| Compound | Case | Functional | Remark | 2D density of O(film)···Ru(electrode) close contacts [per nm²] | Length of the shortest contact between oxygen in the film and ruthenium in the electrode [Å] | avg. contact length, film O to electrode Ru [Å] | 2D density of Zr(film)···Ru(electrode) close contacts [per nm²] | Length of the shortest contact between zirconium in the film and ruthenium in the electrode [Å] | avg. contact length, film Zr to electrode Ru [Å] |
|---|---|---|---|---|---|---|---|---|---|
| MFM capacitor at V = 0 (film: Pca21 Hf0.5Zr0.5O2 (111), both electrodes: Ru (0001)) | 6 cation planes thick, ordered alloy, hcp Ru strained to fit the film, abrupt single-domain model, polarization counted from cubic fluorite, with 1/4 O removed for each outermost cation at its top interface, polarized toward the top interface, at the interface that the polarization points away from | r2SCAN+rVV10 | not checked against measurements | 11.0 | 1.98 | 2.18 | 17.7 | 2.95 | 3.43 |